First-principles data

clean C54-TiSi2(001) surface, reaction [C2H5O]* + MoO2Cl2 → Cl* + [C2H5O]MoO2Cl at a full inhibitor layer of ethanol (bound by EtOH → C2H5O* + H*; 5.1 per nm²), in-plane cell area 1.57 nm², pressure of the gas 10 Pa by transition-state theory on optB88-vdW//r²SCAN+rVV10 (remark: not checked against measurements; from a constrained structure, not a true saddle; the slab has a lower form; the top may be a constrained point on the way into the layer; with estimated vibrations) => Arrhenius activation energy of the reaction from the adsorbed state at 400 °C 0.56 eV, log10 k_fwd (k_fwd in s⁻¹, adsorbed reactant) at 400 °C 6.2, base-10 logarithm of the reactive sticking coefficient, 400 °C -6.2
pristine TiN(100), Mo(CO)6 adsorbed on a full inhibitor layer of butylphosphonic acid (bound by BuPO3H2 → PC4H10O3* + ½ H2; 5.6 per nm²), less one molecule per cell,, 1.78 nm² of surface per supercell by rev-vdW-DF2//r²SCAN+rVV10 (remark: not checked against measurements; its electronic state is in doubt) => molecular adsorption energy (negative if bound) -0.46 eV
O-Mo(C6H6)(C6H6·H)*-decorated amorphous Ta2O5 (4.7 OH per nm²), made by O-H* + Mo(C6H6)2 → O-Mo(C6H6)(C6H6·H)*, reaction Mo(C6H6)(C6H6·H)* + H2 → MoH(C6H6)(C6H6·H)* + H* (with that H on an atom that held the fragment), 1.27 nm² of surface per supercell by HSE06-D3(BJ)//r²SCAN+rVV10 (remark: not checked against measurements; a product has no bond to the surface, and might desorb; one patch of a glass that a learned potential made; other bonds change too; the slab has a lower form) => adsorbed-product state energy with respect to the isolated reactants -0.18 eV
θ-TaN(0001) bearing a full NH overlayer in the N sites of the following layer, reaction N-H* + MoF6 → N-MoF5* + HF, 0.89 nm² of surface per supercell by r²SCAN+rVV10 (remark: its electronic state is in doubt) => d_TS(H–F) of the bond formed in the reaction 1.20 Å, d_TS(Mo–N) of the bond formed in the reaction 2.07 Å, d_TS(N–H) of the bond cleaved in the reaction 1.30 Å, d_TS(Mo–F) of the bond cleaved in the reaction 2.15 Å, lower bound for the imaginary normal-mode frequency of the first-order saddle point 1017 cm^-1, zero-point energy difference between the transition state and the separated reactants -0.05 eV
bare Ru(10-10) surface, tetrakis(dimethylamido)hafnium adsorbed on a full inhibitor layer of aniline (bound by aniline → C6H6N* + ½ H2; 3.3 per nm²), less one molecule per cell,, in-plane cell area 0.92 nm², pressure of the gas 10 Pa by transition-state theory on optB88-vdW//r²SCAN+rVV10 (remark: not checked against measurements; crowded by its periodic images; its electronic state is in doubt; r2SCAN+rVV10's magnetism here may be an artefact; with estimated vibrations) => log₁₀ of the equilibrium fractional surface coverage of the undissociated molecule at 250 °C, reactions excluded -2.2
bare Cu(111) surface, reaction [C2H2N3]* + Ru(tmm)(CO)3 → [C2H2N3]Ru(tmm)(CO)2* + CO (Ru(tmm)(CO)3 = tricarbonyl(trimethylenemethane)ruthenium) at a full inhibitor layer of 1,2,4-triazole (bound by triazole → C2H2N3* + ½ H2; 5.4 per nm²), less one molecule per cell,, in-plane cell area 1.48 nm², pressure of the gas 10 Pa by transition-state theory on optB88-vdW//r²SCAN+rVV10 (remark: not checked against measurements; a spectator ligand has slipped on or left its metal; an unconfirmed saddle; its electronic state is in doubt; the top may be a constrained point on the way into the layer; with estimated vibrations) => Arrhenius activation energy of the reaction from the adsorbed state at 250 °C 1.36 eV, log10 k_fwd (k_fwd in s⁻¹, adsorbed reactant) at 250 °C -0.5, log k_b (base 10, backward reaction, s⁻¹) at 250 °C 6.3, base-10 logarithm of the reactive sticking coefficient, 250 °C -12.3
a-SiO2 with a surface OH coverage of 4.1 per nm², reaction O-H* + MoCl5 → O-MoCl4* + HCl at a full inhibitor layer of (dimethylamino)dimethyl(3,3,3-trifluoropropyl)silane (bound by SiMe2(C2H4CF3)(NMe2) + H* → SiC5H10F3* + C2H7N; 2.1 per nm²), less one molecule per cell,, 1.45 nm² of surface per supercell by optB88-vdW//r²SCAN+rVV10 (remark: not checked against measurements; one patch of a glass that a learned potential made; the slab has a lower form) => transition-state level, with the zero of energy at the separated reactants -0.21 eV, barrier height measured from the adsorbed state 0.83 eV, ΔE‡ shift of the TS level by the inhibitor (inhibited − uninhibited, best site on each) 0.41 eV, adsorbed-product state energy with respect to the isolated reactants -0.63 eV, reaction energy between isolated reactants and isolated products -0.53 eV
a-HfO2 with a surface OH coverage of 6.7 per nm², reaction HfCl4 → HfCl3* + Cl* at a full inhibitor layer of pinacolborane (bound by HBpin + H* → BC6H12O2* + H2; 3.3 per nm²), less one molecule per cell,, 1.19 nm² of surface per supercell by ωB97M-V//r²SCAN+rVV10 (remark: not checked against measurements; one patch of a glass that a learned potential made; the top may be a constrained point on the way into the layer) => transition-state level, with the zero of energy at the separated reactants -0.79 eV, ΔE‡ shift of the TS level by the inhibitor (inhibited − uninhibited, best site on each) 1.76 eV
bare W(110) surface, MoCl5 adsorbed on a full inhibitor layer of CF3C2H4SH (bound by CF3C2H4SH → C3H4SF3* + ½ H2; 6.1 per nm²), in-plane cell area 1.48 nm², pressure of the gas 10 Pa by transition-state theory on r²SCAN+rVV10 (remark: not checked against measurements; with estimated vibrations) => log₁₀ of the equilibrium fractional surface coverage of the undissociated molecule at 400 °C, reactions excluded -11.0
bare Co(0001) surface, reaction Ru(tmm)(CO)3 → Ru(tmm)(CO)3* (between the inhibitors; Ru(tmm)(CO)3 = tricarbonyl(trimethylenemethane)ruthenium) at a full inhibitor layer of trimethoxy(propyl)silane (bound by Si(nPr)(OMe)3 → SiC6H15O3* + ½ H2; 1.4 per nm²), 1.47 nm² of surface per supercell by r²SCAN+rVV10 (remark: not checked against measurements) => adsorbed-product state energy with respect to the isolated reactants -2.38 eV
Si-OH/Ge-H-terminated Si0.5Ge0.5(100), every dimer having OH on its Si and H on its Ge, on alternate sides of the row, tetrakis(dimethylamido)hafnium adsorbed, in-plane cell area 1.22 nm², pressure of the gas 10 Pa by transition-state theory on ωB97M-V//r²SCAN+rVV10 (remark: not checked against measurements; one random arrangement of the alloy) => log₁₀ of the equilibrium fractional surface coverage of the undissociated molecule at 250 °C, reactions excluded -9.1
amorphous Al2O3 with 7.2 OH per nm², reaction [C8H17O3P]H* + MoO2Cl2 → [C8H17O3P]MoO2Cl* + HCl at a full inhibitor layer of octylphosphonic acid (bound by OctPO3H2 → OctPO3H2*; 4.5 per nm²), less one molecule per cell,, 1.11 nm² cell, gas at 10 Pa by transition-state theory on r²SCAN+rVV10 (remark: not checked against measurements; from a constrained structure, not a true saddle; one patch of a glass that a learned potential made; the products lie above the transition state; the reference layer relaxed to a lower form; the slab has a lower form; with estimated vibrations) => Arrhenius activation energy of the reaction from the adsorbed state at 400 °C 0.51 eV, log₁₀ of the Arrhenius prefactor for the surface reaction starting from the adsorbed state, in s⁻¹, at 400 °C 13.2, log10 k_fwd (k_fwd in s⁻¹, adsorbed reactant) at 400 °C 9.4, base-10 logarithm of the reactive sticking coefficient, 400 °C -3.0
a-InGaZnO4 with a surface OH coverage of 6.9 per nm², reaction O-H* + Hf(MeCp)2Me(OMe) → O-Hf(MeCp)2(OMe)* + CH4 (Hf(MeCp)2Me(OMe) = methoxo(methyl)bis(methylcyclopentadienyl)hafnium), 1.16 nm² of surface per supercell by ωB97M-V//r²SCAN+rVV10 (remark: r2SCAN+rVV10 missed its lab check on barriers; one patch of a glass that a learned potential made; the slab has a lower form) => barrier height measured from the adsorbed state 0.71 eV, transition-state level, with the zero of energy at the separated reactants -0.99 eV
Si(100) (2×1) reconstructed surface with every dimer atom capped by one Cl, reaction RuCp2 → Ru(C5H5)* + C5H5* (opening one of the surface's Si-Si bonds; RuCp2 = bis(cyclopentadienyl)ruthenium), 1.18 nm² of surface per supercell by optB88-vdW//r²SCAN+rVV10 (remark: not checked against measurements) => adsorbed-product state energy with respect to the isolated reactants 2.57 eV
Cu2O(100) with 5.6 bridging OH per nm² (a model of copper's native oxide), carrying the product of O-H* + RuCpEt(CO)2 → O-RuEt(CO)2* + CpH, reaction RuEt(CO)2* + H2 → RuH(CO)2* + C2H6, 1.43 nm² of surface per supercell by r²SCAN+rVV10 (remark: not checked against measurements; the precursor's own reaction is doubtful) => reaction energy between isolated reactants and isolated products 0.33 eV, reaction energy between isolated reactants and isolated products, surface annealed -0.49 eV
amorphous MoO3 with 4.1 OH per nm² (a model of molybdenum's native oxide), carrying the product of O-H* + Ru(tmm)(CO)3 → O-Ru(CO)3(tmm·H)*, H2 adsorbed, 1.46 nm² of surface per supercell by transition-state theory on rev-vdW-DF2//r²SCAN+rVV10 (remark: not checked against measurements; one patch of a glass that a learned potential made) => Arrhenius activation energy E_a,des for desorption of the intact molecule, T = 250 °C 0.13 eV, log10 of the molecular desorption rate constant in s⁻¹ at 150 °C 10.9, log10 of the molecular desorption rate constant in s⁻¹ at 250 °C 11.2, log10 of the molecular desorption rate constant in s⁻¹ at 350 °C 11.4, log10 of the molecular desorption rate constant in s⁻¹ at 450 °C 11.5
hydroxylated monoclinic ZrO2(-111) with 4.5 bridging OH nm⁻², reaction Si(nPr)(OMe)3 → Si(nPr)(OMe)2* + OMe* (with one of the surface's OH pulled off it and onto the Si; Si(nPr)(OMe)3 = trimethoxy(propyl)silane), in-plane cell area 1.33 nm², pressure of the gas 10 Pa by transition-state theory on optB88-vdW//r²SCAN+rVV10 (remark: r2SCAN+rVV10 missed its lab check on sticking probabilities; a higher saddle may lie on the way; includes a rearrangement of the surface; the product can fall back, so it assumes a further step that takes 1 s; with estimated vibrations) => log10(net TOF / s⁻¹) at 150 °C, without competing reactions -3.5, log10(net TOF / s⁻¹) at 250 °C, without competing reactions -3.7, log10(net TOF / s⁻¹) at 350 °C, without competing reactions -6.2, log10(net TOF / s⁻¹) at 450 °C, without competing reactions -8.1
bare Rh(111), reaction MoO2Cl2 → MoOCl2* + O*, 0.99 nm² cell, gas at 10 Pa by transition-state theory on r²SCAN+rVV10 (remark: this method missed its lab check on sticking probabilities; r2SCAN+rVV10's magnetism here may be an artefact; the product can fall back, so it assumes a further step that takes 1 s; with estimated vibrations) => log10(net TOF / s⁻¹) at 150 °C, without competing reactions -3.9, log10(net TOF / s⁻¹) at 250 °C, without competing reactions -3.2, log10(net TOF / s⁻¹) at 350 °C, without competing reactions -2.7, log10(net TOF / s⁻¹) at 450 °C, without competing reactions -2.3
amorphous Si3N4 with 4.3 NH2 and 4.3 NH per 100 Å² of surface, reaction N-H* + Hf(NMe2)4 → N-Hf(NMe2)3* + HNMe2 (Hf(NMe2)4 = tetrakis(dimethylamido)hafnium) at a full inhibitor layer of (3-aminopropyl)triethoxysilane (bound by APTES → SiC9H22NO3* + H*; 1.7 per nm²), less one molecule per cell,, in-plane cell area 1.16 nm², pressure of the gas 10 Pa by transition-state theory on r²SCAN+rVV10 (remark: not checked against measurements; its edge-sharing tetrahedra may be unusually reactive; one patch of a glass that a learned potential made; the slab has a lower form; with estimated vibrations) => log10(net TOF / s⁻¹) at 150 °C, without competing reactions 0.5, log10(net TOF / s⁻¹) at 250 °C, without competing reactions -1.1, log10(net TOF / s⁻¹) at 350 °C, without competing reactions -2.2
bare Mo(110) surface, reaction Ru(tmm)(CO)3 → Ru(tmm)(CO)2* + CO* (Ru(tmm)(CO)3 = tricarbonyl(trimethylenemethane)ruthenium) at a full inhibitor layer of acetylacetone (enol) (bound by Hacac → C5H7O2* + ½ H2; 3.3 per nm²), less one molecule per cell,, in-plane cell area 1.54 nm², pressure of the gas 10 Pa by transition-state theory on r²SCAN+rVV10 (remark: not checked against measurements; from a constrained structure, not a true saddle; the product can fall back, so it assumes a further step that takes 1 s; the top may be a constrained point on the way into the layer; the top may be too high; with estimated vibrations) => log10(net TOF / s⁻¹) at 150 °C, without competing reactions -0.5, log10(net TOF / s⁻¹) at 250 °C, without competing reactions -1.0, log10(net TOF / s⁻¹) at 350 °C, without competing reactions -2.8
disordered RuO2 layer on Ru(0001), with 3.8 OH per nm² (a model of ruthenium's native oxide) versus methylated amorphous SiO2 (a model of SiOCH), with 2.8 Si-CH3 and 1.4 OH per nm², initial uptake of bis(ethylcyclopentadienyl)ruthenium with no inhibitor, P_prec = 10 Pa by transition-state theory on optB88-vdW//r²SCAN+rVV10 (no better than guessing on published processes) (remark: r2SCAN+rVV10 missed its lab check on sticking probabilities; first steps on ideal surfaces, not a film's selectivity; one patch of a glass that a learned potential made; the slab may have a lower form; this approach missed its lab check on selectivity; uptake on SiOCH may be too high; uptake on oxidised Ru is rough) => log10 of the uptake rate on oxidised Ru over that on SiOCH at 250 °C 13.7
pristine NiAl(110), reaction [C6H6N]* + Ru(EtCp)2 → EtCp* + [C6H6N]Ru(EtCp) (Ru(EtCp)2 = bis(ethylcyclopentadienyl)ruthenium) at a full inhibitor layer of aniline (bound by aniline → C6H6N* + ½ H2; 4.3 per nm²), less one molecule per cell,, in-plane cell area 0.92 nm², pressure of the gas 10 Pa by transition-state theory on rev-vdW-DF2//r²SCAN+rVV10 (remark: not checked against measurements; a higher saddle may lie on the way; a lower path may exist; crowded by its periodic images; from a constrained structure, not a true saddle; with estimated vibrations) => log10(net TOF / s⁻¹) at 150 °C, without competing reactions -39.2, log10(net TOF / s⁻¹) at 250 °C, without competing reactions -31.8, log10(net TOF / s⁻¹) at 350 °C, without competing reactions -26.7
AlN(0001), with NH2 on three in four of the top Al atoms and NH3 on the rest, carrying the product of RuCpEt(CO)2 → Ru(C5H5)Et(CO)* + CO, reaction Ru(C5H5)Et(CO)* + H2 → RuHEt(CO)* + CpH, 1.00 nm² of surface per supercell by r²SCAN+rVV10 (remark: the polar slab has an unscreened field; the precursor's own reaction is doubtful) => bond distance of the new Ru-H bond in the final state 1.59 Å